Task: estimate the one-shot HSE06 on r2SCAN+rVV10 orbitals and geometries result for a freestanding HfO$_2$ membrane with (100) faces and 3 cation layers, derived from the tetragonal P42/nmc polymorph (Miller indices referred to a 3.6 × 3.6 × 5.2 Å cell, clean surface) (remark: not checked against measurements; the film left that phase as it relaxed, and what it became depends on the search).
Answer: surface excess energy per unit area relative to the parent crystal, averaged over both sides 1.385 J/m^2 and excess energy over the monoclinic bulk crystal (space group P21/c) 1214.9 meV per cation

Q: What does r2SCAN+rVV10 give for a free-standing (001) film of 4 cation layers cut from polar orthorhombic (Pca21) Hf0.5Zr0.5O2 (polar axis c, Hf and Zr in alternate planes, bare, faces named by its polarization as cut) (remark: not checked against measurements; the film left that phase as it relaxed, and what it became depends on the search)?
A: The surface excess energy per unit area relative to the parent crystal, averaged over both sides is 1.793 J/m^2, the excess energy over the monoclinic bulk crystal (space group P21/c) is 779.0 meV per cation and the difference in vacuum energy level, positively poled face minus negatively poled face is 0.00 eV.